barium hexafluorosilicate (BaSiF6) (R-3m, #166) | DFT-r2SCAN | compression modulus 62 GPa
MgZrWN4 (P4122), no spin | DFT-r2SCAN | volume 12.1 Å³/atom
Y2MgO4 (Imm2) | DFT-r2SCAN | net magnetization 0.00 μB per atom
SnF3 (P21/m, #11) | r2SCAN+rVV10 | net magnetization 0.00 μB per atom
La2FeNi9 (Immm), transition: Curie | r2SCAN linear response, Monte Carlo | Curie temperature from linear response 469 K
(1 1 3)-oriented ZnIr4Zr surface (P4/mmm, #123) | DFT-r2SCAN | vacuum work function 4.77 eV
ordered AlTa0.25Nb0.75O4 (P2, #3) | DFT-HSE06 | computed Eg 4.82 eV
MnFeB (Fddd) | DFT-r2SCAN (remark: the magnetic order is undecided) | net magnetization 1.65 μB per atom
InBiTe3 (P21/m, #11) | G₀W₀@HSE06 with spin-orbit coupling | signed inversion gap at the G0W0 level (negative when bands are inverted) 0.89 eV | energy margin of the topological classification (G0W0) 0.89 eV
AlV2As3 (P21, #4) | r2SCAN+rVV10 | volume 18.1 Å³/atom
YBa3N3 (P63/mmc, #194) | DFT-r2SCAN (remark: the magnetic order is undecided) | maximum local moment m_max 0.21 μ_B | magnetisation μ0M 0.00 T | absolute DOS spin polarization at EF 0.00 % | ferromagnetic stabilization energy relative to the lowest competing magnetic order -6 meV per magnetic atom
RhFe3O6 (Cm, #8) | r2SCAN+U | magnetisation μ₀M with spins free to rotate 0.00 T | net magnetisation per magnetic atom with non-collinear spins allowed 0.00 μ_B
Mo2Ni3Si (P63/mmc) | DFT-r2SCAN | volume 12.0 Å³/atom
HfSc2MnSe6 (R3, #146) | r2SCAN+rVV10 | volume 23.6 Å³/atom
Zr3O (Cmc21) | DFT-PBEsol | modulus of rigidity 68 GPa | elastic modulus 175 GPa
CuMoGeP3 (P3m1, #156) | r2SCAN+rVV10 | volume 17.0 Å³/atom
InPd3As3 (Pca21, #29) | r2SCAN+rVV10 | volume 17.8 Å³/atom
Cu2AgAsS4 (I-42m, #121) | r2SCAN+rVV10 | modulus of rigidity 23 GPa | elastic modulus 63 GPa
AlPdRh2Si2 (Pnma, #62) | DFT-r2SCAN | net magnetization 0.00 μB per atom
SnOHBr (I-4, #82) | r2SCAN+rVV10 | net magnetization 0.00 μB per atom
ScAs3Se6 (P21/m, #11) | r2SCAN+rVV10 | volume 24.9 Å³/atom
Cr3Zr2Si5 (Ibam, #72) | DFT-r2SCAN (remark: the magnetic order is undecided) | net magnetization 0.00 μB per atom
MoTaO4 (P-421m, #113) | r2SCAN+U | modulus of rigidity 91 GPa | elastic modulus 240 GPa
ZrSc3Mg2ON5 (Pm, #6) | DFT-r2SCAN | mass per unit volume 4.46 g/cm^3 | E_compound − E_competing phases 52 meV/atom | atomisation energy per atom 6.07 eV atom⁻¹
MnCr2As2 (P42/nmc, #137) | r2SCAN+rVV10 | formation energy from the elements -0.32 eV atom⁻¹
Sc2Mn2SiF6 (Fd-3m, #227) | r2SCAN+U | mass per unit volume 3.21 g/cm^3 | E_compound − E_competing phases 334 meV/atom
TiGaAsO6 (P42nm, #102) | r2SCAN+rVV10 | formation energy from the elements -2.25 eV atom⁻¹
Co2B6O12ClF2N (R3, #146) | r2SCAN+U+rVV10 | volume 10.3 Å³/atom
Mn2MgF6 (P42/mnm, #136) | r2SCAN+U | formation energy from the elements -3.25 eV atom⁻¹
Ta2O2N (P-6c2, #188) | DFT-r2SCAN | net magnetization 0.00 μB per atom
CuCoVTiCa (P4/nmm, #129) | DFT-r2SCAN | maximum local moment m_max 1.59 μ_B | magnetisation μ0M 0.00 T | absolute DOS spin polarization at EF 0.00 % | ferromagnetic stabilization energy relative to the lowest competing magnetic order -11 meV per magnetic atom
La2Cr2B3 (C2/m) | DFT-r2SCAN (remark: the magnetic order is undecided) | maximum local moment m_max 0.52 μ_B | magnetisation μ0M 0.03 T | absolute DOS spin polarization at EF 4 % | ferromagnetic stabilization energy relative to the lowest competing magnetic order 3 meV per magnetic atom